First-principles data

compound  symmetry  system  functional  remark  result
amorphous MoO3 with 4.1 × 10¹⁴ OH/cm² (model of Mo native oxide)  -  reaction O-H* + MoCl5 → O-MoCl4* + HCl (with that O pulled off the surface), supercell area 1.46 nm², p_gas = 10 Pa  transition-state theory on optB88-vdW//r2SCAN+rVV10  r2SCAN+rVV10 missed its lab check on sticking probabilities; an upper limit; from a constrained structure, not a true saddle; one patch of a glass that a learned potential made; other bonds change too; with estimated vibrations  log10 of the net rate per site in s⁻¹ at 150 °C, for this reaction in the absence of competing ones 3.3; log10 of the net rate per site in s⁻¹ at 250 °C, for this reaction in the absence of competing ones 2.8; log10 of the net rate per site in s⁻¹ at 350 °C, for this reaction in the absence of competing ones 2.3; log10 of the net rate per site in s⁻¹ at 450 °C, for this reaction in the absence of competing ones 1.9
α-quartz SiO2  P3221  Mg on Si's site next to N on O's site, charge +1, spin 1, about C1 symmetry  PBEsol on HSE06 geometries  such values missed their lab check; not corrected for spin contamination  DSS 33377 MHz; magnitude of the transverse zero-field splitting from dipolar spin-spin coupling alone 304 MHz
polar orthorhombic (Pca21) Hf0.5Zr0.5O2 with Sn on 18.8% of the cation sites  -  mechanically free, single Hf13Zr13Sn6O64 SQS, monodomain, long axis as 1, polarization as 3, sign of P taken from the fluorite reference  r2SCAN+rVV10  not checked against measurements  stiffness tensor element c11 233 GPa; stiffness tensor element c22 373 GPa; stiffness tensor element c33 351 GPa; stiffness tensor element c23 105 GPa; stiffness tensor element c13 33 GPa; stiffness tensor element c12 89 GPa
gaseous Ta(NtBu)(NEt2)3  -  name: (tert-butylimido)tris(diethylamido)tantalum (TBTDET)  ωB97M-V without VV10//ωB97X-D3(BJ)  -  molecular dipole moment 1.60 D
corundum (Al2O3)  -  Va_{O} defect, charge -1, spin 1/2, about C1 symmetry, nucleus: O with 3 Al at 1.78 to 1.87 Å, 4.47 Å from the atom with the most spin  DD-PBE0 on HSE06 geometries  this charge is never the stable one  isotropic part of the ¹⁷O hyperfine tensor -95.9 MHz; anisotropic ¹⁷O hyperfine coupling constant b (A∥ = a + 2b) -7.57 MHz; eQV_zz/h at the ¹⁷O nucleus 2.51 MHz; Voronoi spin population of the atom 0.057 electrons
a-In-Ga-Zn-O (In:Ga:Zn = 5:1:3) containing an H_i defect  -  168-atom supercell, sample 3, EF at the CBM, referenced to ½H2  DD-PBE0  a learned potential made the glass; not checked against measurements  E_f at the most stable site (q = +1) -1.10 eV; minimum formation energy across sites in the -1 charge state, excluding non-hydride configurations at -1 0.89 eV
RhAl  Pm-3m  C at a vacancy trap on the Al sublattice, 1 Al and 4 Rh around the carbon atom  r2SCAN meta-GGA  -  lowest of the three local vibrational mode energies of C (host atoms fixed) 52 meV; C vibrational energy ħω (middle of three modes, frozen host lattice) 67 meV; ħω_max of the three C modes (fixed host) 67 meV
low-density non-crystalline InGaZnO4 (mass density 5.24 g/cm³)  -  O atom (bonded to 2 In and 2 Zn; 3.43 Å from the defect) at interstitial H (charge +1; as a hydroxyl; nearest metals Zn at 2.6 Å, In at 2.6 Å, In at 2.7 Å, Zn at 2.9 Å and Zn at 3.1 Å)  r2SCAN meta-GGA  not checked against measurements; a learned potential made the glass; without the cell's charged background, about 0.2 eV higher per unit of positive charge; with the core hole its sign may differ  O 1s binding energy shift in the initial-state approximation, relative to the O mean in the pristine film 0.43 eV; O 1s binding energy shift in the initial-state approximation, relative to the same atom without the defect 0.47 eV
the first transition state in the aqueous cleavage of the Si-Si bond of SiH(SiH3)2-SiH3 (a cluster model of silicon) by F⁻  -  3 further explicit waters, etchant at 1 mol/L, direct path with no adduct; at this point: Si-F forms, Si-O forms and Si-Si breaks  B3LYP-D4/C-PCM  -  Si–Si(leaving group) distance 4.085 Å; abs(ν_imag) 60 1/cm
missing O atom near the interface of a SiO2 film on Si(001)  -  5.9 Å into the amorphous SiO2 from interface 1, total charge 0, reaction: Si-Si + HF → Si-F + H-Si  r2SCAN+rVV10 + transition-state theory with a kT/h prefactor  one path at one site in one model; not checked against measurements  base-10 logarithm of the zero-point-corrected forward rate in s⁻¹ at 125 °C 6.3; base-10 logarithm of the zero-point-corrected forward rate in s⁻¹ at 400 °C 9.3; log10(k_reverse [s⁻¹]) at 125 °C, incl. ZPE -18.6; log10(k_reverse [s⁻¹]) at 400 °C, incl. ZPE -5.5
PtAg3  Pm-3m  -  RPBE  not checked against measurements  SF, summed over both spins 27.4 Å⁻²; Fermi velocity averaged over the Fermi surface 9.98 ×10⁵ m/s; N(EF) 0.336 states/(eV atom)
bare TiN(100) surface  -  reaction [C2H3O2]* + Hf(NMe2)4 → NMe2* + [C2H3O2]Hf(NMe2)3* (Hf(NMe2)4 = tetrakis(dimethylamido)hafnium) at a full inhibitor layer of acetic acid (bound by AcOH → C2H3O2* + ½ H2; 5.6 per nm²), supercell area of 1.78 nm²  r2SCAN+rVV10  not checked against measurements; from a constrained structure, not a true saddle; its electronic state is in doubt  transition-state energy relative to the adsorbed state 3.27 eV
In2O3 in the amorphous phase  -  O atom (bonded to 3 In; 3.24 Å from the defect) at an O vacancy (charge 0; the missing O was bonded to 4 In; nearest metals In at 1.8 Å, In at 2.2 Å, In at 2.9 Å, In at 3.0 Å and In at 3.1 Å)  HSE06 on r2SCAN geometries  such values missed their lab check; a learned potential made the glass; it may ionize in a larger cell; includes a lasting rearrangement of the glass  C_Q(¹⁷O) 5.28 MHz
non-polar Pbcn phase of Hf0.5Zr0.5O2 with 6.25% of the cations replaced by Sc and 1.56% of the O sites vacant for charge compensation  -  -2% biaxial strain relative to the polar phase's (001) plane, lowest-energy orientation for this phase, one Hf15Zr15Sc2O63 SQS cell  r2SCAN meta-GGA  not checked against measurements  short lattice constant of the pseudocubic cell 4.950 Å; intermediate axis length of the pseudocubic unit cell 5.152 Å; longest pseudocubic lattice constant 5.740 Å
zinc-blende SiC  -  Ta_{C} defect  r2SCAN with HSE06 band edges  -  most positive stable charge 3 e; lowest thermodynamically stable charge state 0.00 e
gaseous SnMe3(acac)  -  name: (acetylacetonato)trimethyltin  PBE0-D3(BJ)//ωB97X-D3(BJ)  not checked against measurements  VIE 8.23 eV; adiabatic ionization energy 7.33 eV; adiabatic electron affinity 0.29 eV; anion vertical detachment energy 0.70 eV
SiHOC(CH3)(CHC(CH3)(O))* → SiOC(CH3)(CHC(CH3)(O))* + H* on the Si-terminated PtSi(011) surface (b < a < c)  -  -  RPBE//rev-vdW-DF2  not checked against measurements  reaction energy for separately adsorbed reactants and products -0.24 eV
a single Ge adatom on bare Si(100), with buckled dimers (p(2×2))  -  -  HSE06+D3(BJ)//r2SCAN+rVV10  not checked against measurements; probably depends on the cell's size; D3's coefficients switch near this geometry  adsorption energy relative to the free atom (negative = bound) -3.730 eV
loss of one H atom from adsorbed Ta(C2H5)I4 to the surface, forming Ta(C2H4)I4* and H*, on Al-terminated Al3Ta(110)  -  -  harmonic transition-state theory on rev-vdW-DF2  this method missed its lab check on barriers  log10 of the forward rate constant in s⁻¹ at 200 °C -0.7; log10 of the forward rate constant in s⁻¹ at 300 °C 1.6; log10 of the forward rate constant in s⁻¹ at 400 °C 3.2
the gas-phase reaction Hf(NiPr2)(OMe)3 → HfH(OMe)3 + iPrN=CMe2  -  -  transition-state theory on r2SCAN-D4//PBE0-D3(BJ)  not checked against measurements; the saddle lies below the separated products  log10 of the high-pressure-limit rate constant in s⁻¹ at 200 °C -4.6; log10 of the high-pressure-limit rate constant in s⁻¹ at 300 °C -1.5; log10 of the high-pressure-limit rate constant in s⁻¹ at 400 °C 0.7
the gas-phase reaction [AlCl2(NH2)]2 → 2 AlCl2(NH2)  -  -  a collision-limit estimate on r2SCAN-D4//PBE0-D3(BJ)  not checked against measurements  upper bound on log10(k∞/s⁻¹) at 200 °C -10.4; upper bound on log10(k∞/s⁻¹) at 300 °C -5.0; upper bound on log10(k∞/s⁻¹) at 400 °C -1.1
tetragonal (P42/nmc) HfO2 with Mo on 6.25% of the cation sites and compensating vacancies on 3.12% of the cation sites  -  stress-free, one quasi-random Hf29Mo2O64 cell  HSE06 hybrid DFT  not checked against measurements; the tetragonal cell is distorted, and is tetragonal only on average  direction-averaged optical permittivity 4.48
gas-phase dissociative ionization e⁻ + TiF4(NHMe2) → TiF4 + HNMe2⁺ + 2 e⁻  -  -  B2GP-PLYP-D3(BJ)//ωB97X-D3(BJ)  not checked against measurements  thermochemical reaction threshold ΔE(0 K) 9.18 eV
the reaction SiN(CH3)2* + H* → HN(CH3)2* + Si* on Si-terminated TiSi(210) (axes b < c < a)  -  -  rev-vdW-DF2  not checked against measurements  reaction energy for separately adsorbed reactants and products 0.02 eV
fluorite CeO2  -  W_{Ce} defect  r2SCAN meta-GGA  this charge state isn't settled  d_min(W–O), q = +3 1.84 Å; off-center displacement of W (charge state +3) 0.15 Å
wurtzite ZnO with Ca on 8.33% of the cation sites  -  (0001) film at +3% biaxial strain, one quasi-random Zn44Ca4O48 cell  r2SCAN meta-GGA  not checked against measurements  a-axis lattice parameter 3.380 Å; c-axis length 5.028 Å
H-terminated Si(001)-(2×1) apart from the reaction site, with one Sb atom in the nearest equivalent top-layer site not bonded to the reaction site  -  reaction Si2H6(g) → SiH3* + SiH3* (dissociative adsorption) at the two atoms of one dimer (bare Si and bare Si), no H bonded to Sb, surface unit cell of 2.36 nm²  r2SCAN+rVV10  -  ZPE(TS) − ZPE(adsorbed state) -0.07 eV; ZPE correction to the transition state energy, referenced to the separated reactants -0.04 eV; ZPE correction to the adsorption energy of the unreacted adsorbed state 0.03 eV; ZPE correction to the reaction energy, separated reactants → product 0.05 eV
Mo(CH3NCH2)(N(CH3)2) adsorbed on Si-terminated hexagonal MoSi2(10-11)  -  -  rev-vdW-DF2  -  q_ads (Bader) -0.22 e; ΔΦ upon adsorption (1 adsorbate per 1.07 nm²) -1.24 eV; top harmonic vibrational frequency of the adsorbed species 3064 1/cm
amorphous In-Zn oxide (In:Zn = 1:1)  -  Zn atom (bonded to 4 O; 2.74 Å from the defect) at interstitial H (charge -1; as a hydroxyl; nearest metals In at 2.6 Å, In at 2.6 Å, Zn at 2.7 Å, In at 2.7 Å and Zn at 2.7 Å)  r2SCAN meta-GGA  not checked against measurements; a learned potential made the glass; the structure isn't a minimum in HSE06; it may ionize in a larger cell; metals trap two of the electrons, and in HSE06 such forms are almost never as stable as charge +1; includes a lasting rearrangement of the glass; without the cell's charged background, about 0.2 eV higher per unit of positive charge; with the core hole its sign may differ  Zn 1s binding energy shift in the initial-state approximation, relative to the Zn mean in the pristine film 0.33 eV; Zn 1s binding energy shift in the initial-state approximation, relative to the same atom without the defect 0.10 eV
gaseous Ni(NH2)2⁺  -  doublet, cation of: diamidonickel  ωB97X-D3(BJ)  a ground state's spin is unsure  Ni partial atomic charge (Hirshfeld) 0.51 e; lowest Hirshfeld group charge among the amido ligands 0.17 e; most positive Hirshfeld fragment charge of an amido ligand 0.32 e; integrated spin density on the Ni atom (Hirshfeld partitioning) 1.20; lowest Hirshfeld spin population of any NH2 ligand -0.81; max. Hirshfeld spin on one NH2 ligand 0.61
porous OSG low-k dielectric (SiCOH) with Si:CH3 = 3:2 (represented by Si27C18O45H54)  -  one H2 molecule, energetically preferred site in one glass model, centered 3.03 Å from the nearest atom of the unperturbed network, closest approach H–O at 2.82 Å  PBE0-D3(BJ) on r2SCAN+rVV10 geometries  not checked against measurements; the glass is a bond-switching model  E_sol (vs. free gas, < 0 if bound) -0.10 eV
scission of surface-bound Co(CO)3 into surface-bound Co(CO)2 and CO on the Al/Co termination of CoAl(110)  -  -  r2SCAN+rVV10//rev-vdW-DF2  the same calculation in rev-vdW-DF2 missed its lab check; the energy of spin polarization is rev-vdW-DF2's; may be too high, as its change with spin is borrowed; an earlier saddle may be higher; the slab's lower magnetic state isn't used  activation energy from the adsorbed reactant 0.37 eV